DFT results

Task: estimate the HSE06 result for Sc<sub>3</sub>Ta<sub>3</sub>O<sub>2</sub>Se<sub>10</sub> (P-1, #2).
Answer: calculated smallest direct band-gap energy E<sub>g</sub>,dir 1.09 eV and calculated E<sub>g</sub> (with SOC) 0.91 eV

Q: What does HSE06 give for actinium cadmium nitride (AcCd<sub>3</sub>N<sub>3</sub>) (P6<sub>3</sub>/mmc, #194)?
A: The calculated smallest direct band-gap energy E<sub>g</sub>,dir is 0.14 eV and the density is 8.36 g/cc.

Q: What does HSE06 give for silver bismuth indium telluride (Ag<sub>2</sub>BiInTe<sub>4</sub>) (I-42m, #121)?
A: The calculated smallest direct band-gap energy E<sub>g</sub>,dir is 1.42 eV.

Task: estimate the r2SCAN result for sodium lithium zinc oxide (NaLiZnO<sub>2</sub>) (C2/m, #12).
Answer: calculated smallest direct band-gap energy E<sub>g</sub>,dir 2.29 eV

Task: estimate the HSE06 result for KLaF4 (Cm).
Answer: calculated smallest direct band-gap energy E<sub>g</sub>,dir 9.29 eV

Q: What does HSE06 give for KBeB3O6 (R3)?
A: The calculated smallest direct band-gap energy E<sub>g</sub>,dir is 7.26 eV.

Task: estimate the r2SCAN result for CdZnSi2O6 (C2/c).
Answer: calculated smallest direct band-gap energy E<sub>g</sub>,dir 3.40 eV

Q: What does HSE06 give for sodium cadmium chloride (Na<sub>2</sub>CdCl<sub>4</sub>) (Pbam, #55)?
A: The calculated smallest direct band-gap energy E<sub>g</sub>,dir is 5.18 eV.

Q: What does HSE06 give for CsK2Au3Sb2 (R-3m)?
A: The calculated smallest direct band-gap energy E<sub>g</sub>,dir is 1.49 eV.

Q: What does HSE06 give for La<sub>4</sub>O<sub>5</sub>Te (P-3m1, #164)?
A: The calculated smallest direct band-gap energy E<sub>g</sub>,dir is 1.99 eV, the density is 6.61 g/cc and the formation energy ΔE<sub>cp</sub> relative to the most competing phases is 80 meV atom⁻¹.

Q: What does r2SCAN give for neodymium dititanate (Nd<sub>2</sub>Ti<sub>2</sub>O<sub>7</sub>) (P2<sub>1</sub>/c, #14) (remark: 4f levels left out)?
A: The calculated smallest direct band-gap energy E<sub>g</sub>,dir is 3.44 eV.

Q: What does HSE06 give for Cs<sub>2</sub>YIO<sub>6</sub> (Fm-3m, #225)?
A: The calculated smallest direct band-gap energy E<sub>g</sub>,dir is 3.91 eV, the density is 6.28 g/cc and the formation energy ΔE<sub>cp</sub> relative to the most competing phases is 128 meV atom⁻¹.